Calculated properties

Crystal  Space group  System  Method  Total magnetic moment per atom [μB/atom]
GaCrS2Cl2  -  ultrathin sheet, in the unit cell of CrGaS2Br2  PBEsol  0.50
Sr2NiMoO6  Fm-3m  at 4.5 GPa  PBEsol  0.20